Calculated properties

[r2SCAN molecular dynamics] initially bare TiN(100), after adding 8.4 O per nm², one impact of a neutral 25 eV Ar atom, incident along the normal, aimed at a point 0.1 Å from the highest Ti atom, on a line that passes 0.10 Å from Ti at the top and 1.90 Å from O 0.2 Å above the top, slab at 0 K, depths below the host's highest atom, negative above it (remark: one trajectory, not a mean): Ek(slab) after 1.2 fs = 0.00 eV, Ek(slab) after 7.1 fs = 0.00 eV, Ek(slab) after 13 fs = 0.00 eV, Ek(slab) after 18.9 fs = 0.00 eV, Ek(slab) after 24.9 fs = 0.37 eV, Ek(slab) after 28.7 fs = 4.12 eV
[r2SCAN molecular dynamics] bare MgO(100) surface, one impact of a neutral 15 eV Ar atom, 0° incidence, targeted 0.1 Å from the highest atom, which is O, passing 0.09 Å from O level with the top and 0.10 Å from Mg 2.1 Å under the top, 0 K slab, z positive into the surface from the host's highest atom (remark: the total energy wasn't well conserved; one trajectory, not a mean): Ek(slab) after 1.3 fs = 0.00 eV, Ek(slab) after 8.9 fs = 0.00 eV, Ek(slab) after 16.7 fs = 0.04 eV, Ek(slab) after 25.2 fs = 1.62 eV, Ek(slab) after 27.3 fs = 2.69 eV, Ek(slab) after 52.2 fs = 4.39 eV
[r2SCAN molecular dynamics] bare Ru(0001), one impact of a neutral 25 eV Cl atom, incident along the normal, aimed at a point 0.1 Å from the highest Ru atom, on a line that passes 0.10 Å from Ru at the top and 1.48 Å from Ru 2.0 Å below the top, slab at 0 K, depths below the host's highest atom, negative above it (remark: one trajectory, not a mean): Ek(slab) after 704 fs = 5.02 eV
[r2SCAN molecular dynamics] fluorinated monoclinic HfO2(-111), with 18.3 F per nm², after adding 6.1 HF per nm², one impact of a neutral 50 eV Ar atom, incident along the normal, on a line that passes 1.12 Å from H 2.2 Å below the top and 0.58 Å from O 2.9 Å below the top, slab at 0 K, depths below the host's highest atom, negative above it (remark: the total energy wasn't well conserved; one trajectory, not a mean): Ek(slab) after 269.9 fs = 16.22 eV
[r2SCAN molecular dynamics] Mo(110), with half a layer of O in threefold hollows (2×1), one impact of a neutral 50 eV Ar atom, incident along the normal, aimed at a point 0.1 Å from the highest atom, which is O, on a line that passes 0.10 Å from O 1.1 Å above the top and 1.65 Å from Mo at the top, slab at 0 K, depths below the host's highest atom, negative above it (remark: one trajectory, not a mean): Ek(slab) after 36.9 fs = 37.67 eV, Ek(slab) after 70.3 fs = 25.73 eV, Ek(slab) after 93.5 fs = 19.91 eV, Ek(slab) after 115.3 fs = 14.52 eV, Ek(slab) after 138.9 fs = 10.64 eV, Ek(slab) after 180.9 fs = 17.10 eV
[r2SCAN molecular dynamics] WS₂ monolayer, one impact of a neutral 5 eV Cl atom, incidence 0° from the normal, target 0.1 Å from the outermost W, straight path 1.77 Å and 1.80 Å from two S atoms at the top, T_slab = 0 K, depth counted down from the host's highest atom, negative above (remark: one trajectory, not a mean): Ek(slab) after 95.7 fs = 1.58 eV, Ek(slab) after 113.1 fs = 1.45 eV, Ek(slab) after 130.5 fs = 1.27 eV, Ek(slab) after 148.6 fs = 1.89 eV, Ek(slab) after 190.2 fs = 1.39 eV
[r2SCAN molecular dynamics] restructured a-Si₃N₄ with NH₂ and NH, one impact of a neutral 5 eV Cl atom, incidence ⊥ surface, N 1.12 Å off the incident axis at depth 4.2 Å, Si 0.41 Å off it at depth 5.2 Å, slab T = 0 K, depth from the top host atom (+ below, − above) (remark: one trajectory, not a mean; a learned potential made the glass): Ek(slab) after 350.8 fs = 1.17 eV
[r2SCAN molecular dynamics] Si0.5Ge0.5(100)-(2×1), with one Cl on each dimer atom, one impact of a neutral 15 eV Ar atom, incident along the normal, aimed at a point 0.1 Å from the highest atom, which is Cl, on a line that passes 0.10 Å from Cl 2.0 Å above the top and 0.75 Å from Ge at the top, slab at 0 K, depths below the host's highest atom, negative above it (remark: one trajectory, not a mean): Ek(slab) after 81 fs = 8.22 eV, Ek(slab) after 123 fs = 4.12 eV, Ek(slab) after 501 fs = 4.86 eV
[r2SCAN molecular dynamics] Si(100)-(2×1), with one H on each dimer atom, after adding 2.5 HCl per nm², one impact of a neutral 25 eV Ar atom, incidence ⊥ surface, H 0.89 Å off the incident axis at depth 0.8 Å, Si 0.40 Å off it at depth 2.1 Å, slab T = 0 K, depth from the top host atom (+ below, − above) (remark: one trajectory, not a mean): Ek(slab) after 394.2 fs = 7.41 eV, Ek(slab) after 434.8 fs = 9.03 eV
[r2SCAN molecular dynamics] unsupported ML h-BN, one impact of a neutral 5 eV F atom, 0° (normal) incidence, 0.71 Å from B and 0.73 Å from N, both at zero depth, 0 K, depth below the topmost host atom, negative for positions above it (remark: one trajectory, not a mean): Ek(slab) after 115 fs = 3.22 eV, Ek(slab) after 156.8 fs = 2.63 eV, Ek(slab) after 198.7 fs = 3.10 eV
[r2SCAN molecular dynamics] bare W(100), one impact of a neutral 25 eV He atom, incident along the normal, on a line that passes 1.86 Å from W at the top and 1.91 Å from W at the top, slab at 0 K, depths below the host's highest atom, negative above it (remark: one trajectory, not a mean): Ek(slab) after 12.3 fs = 0.12 eV, Ek(slab) after 14.8 fs = 0.43 eV, Ek(slab) after 38.7 fs = 1.55 eV, Ek(slab) after 49.2 fs = 3.80 eV, Ek(slab) after 91.6 fs = 2.69 eV, Ek(slab) after 149.1 fs = 7.49 eV